[MS1] Br2NbSe2 in #12: electron effective mass = 1.28 electron masses
[AM05] LiNaSe2Zn in #12: electron effective mass = 0.19 electron masses
[r2SCAN] Na3NbSe4 in #217: electron effective mass = 0.97 electron masses
[r2SCAN] N3Sr3Ta in #63: electron effective mass = 0.78 electron masses
[r2SCAN+D3(BJ)] As3PS2Te4 in #8: electron effective mass = 0.14 electron masses
[TASK] AlGaIn2O6 in #8: electron effective mass = 0.33 electron masses
[PBEsol+D3] LiCN4H2O in #2, two-dimensional (2D) nanosheet, thickness 1 layer: electron effective mass = 4.12 electron masses
[HISS] Br4CoRh3Te4 in #160: electron effective mass = 0.49 electron masses
[PBEsol] Al3As8GaIn6P2 in #5: electron effective mass = 0.04 electron masses
[PBEsol] CsH4PdRb in #118: electron effective mass = 1.11 electron masses
[r2SCAN+rVV10] MoTe2 in #187, two-dimensional (2D) nanosheet, thickness 1 layer: electron effective mass = 0.52 electron masses
[LDA] SiS2 in P42/nmc: electron effective mass = 0.40 electron masses
[HSE06+D3] H3LiOS in #12: electron effective mass = 0.52 electron masses
[r2SCAN] Al2BGaN4 in #82: electron effective mass = 0.45 electron masses
[SCAN+rVV10] Cl6KV in #216 (remark: doubtful): electron effective mass = 2.31 electron masses
[PBEsol] Al2BGaLi4Se8 in #5 (remark: doubtful: it relaxed to a cell whose proportions differ from the given one's by over 8%): electron effective mass = 0.38 electron masses